Computed values

compound  symmetry  system  theory  result
full-Heusler TiFe2Si  -  (110) slab, slab thickness = 6.0 Å  PET-OMat-S (machine-learned potential)  surface energy per unit area 2.58 J/m2
Sc3In3AlN7  R3m  neutral N vacancy (site 3 of 7), 42-atom cell, from the pure elements  DFT-r2SCAN  formation energy E_f 4.65 eV
CdAs4  P2_1/c, no. 14  -  MACE-MPA-0 (machine-learned potential)  average volume per atom 24.9 Å³ per atom
Ti4VIr3  I4/mmm, no. 139  -  PET-OMat-S (machine-learned potential)  formation energy from the elements -0.76 eV per atom
Sc3HfSn2C2  P3m1  (11-20) surface, 6.7 Å film  DFT-HSE06  E_vac − EF 2.92 eV
Ti3Te2  I4/mmm, no. 139  neutral Te(Ti) defect (9-fold site), 45-atom simulation cell  HSE12s  DOS within ~0.4 eV of EF 0.512 states/eV per atom
FeCo2Ga  Fm-3m  Ag substituting for Co, 1 in 16  DFT-r2SCAN  DOS within ~0.4 eV of EF 0.348 states/eV per atom; electron spin polarization in an energy window around EF -2.02 %; total spin moment per cell 42.3 Bohr magnetons; highest spin moment of any atom 3.015 Bohr magnetons
Mn2CoAl  F-43m, no. 216  Cu(Co) defect, x_Cu = 12.5%  DFT-r2SCAN  total spin moment per cell 66 Bohr magnetons; highest spin moment of any atom 3.767 Bohr magnetons